First-principles data

tetragonal Rh<sub>13</sub>Cu<sub>2</sub> (I4/mmm, #139)
functional: DFT-r2SCAN
E<sub>f</sub>: 0.03 eV atom⁻¹